Simulation summary

CsNiS in C2/m
functional: r2SCAN+rVV10
reflectivity at 450 nm: 25 %
reflectivity at 550 nm: 22 %
reflectivity at 633 nm: 12 %
reflectivity at 650 nm: 13 %

Mg3InSe4 in P-43m
functional: r2SCAN+rVV10
reflectivity at 450 nm: 15 %
reflectivity at 550 nm: 14 %
reflectivity at 633 nm: 13 %
reflectivity at 650 nm: 11 %

tetragonal MgMnAu$_2$ in P4/mmm, tetragonal
functional: r2SCAN meta-GGA
reflectivity at 450 nm: 64 %
reflectivity at 550 nm: 73 %
reflectivity at 633 nm: 71 %
reflectivity at 650 nm: 71 %

MgCu4In in F-43m
functional: r2SCAN meta-GGA
reflectivity at 450 nm: 67 %
reflectivity at 550 nm: 66 %
reflectivity at 633 nm: 61 %
reflectivity at 650 nm: 58 %

Ba2Sc2Bi2P in I4/mmm
functional: r2SCAN+rVV10
reflectivity at 450 nm: 41 %
reflectivity at 550 nm: 39 %
reflectivity at 633 nm: 39 %
reflectivity at 650 nm: 39 %

rhombohedral ScInO in R$\bar{3}$m, rhombohedral
functional: r2SCAN meta-GGA
reflectivity at 450 nm: 62 %
reflectivity at 550 nm: 55 %
reflectivity at 633 nm: 56 %
reflectivity at 650 nm: 58 %

tetragonal Ti$_2$CrNi in P4/mmm, tetragonal
functional: r2SCAN meta-GGA
reflectivity at 450 nm: 52 %
reflectivity at 550 nm: 48 %
reflectivity at 633 nm: 50 %
reflectivity at 650 nm: 51 %

La2Au4SnBi in P-3m1
functional: r2SCAN meta-GGA
reflectivity at 450 nm: 50 %
reflectivity at 550 nm: 46 %
reflectivity at 633 nm: 57 %
reflectivity at 650 nm: 58 %